Computed values

r2SCAN gives ErNiRu (Imma) a modulus of rigidity (G) of 53 GPa and an E of 144 GPa.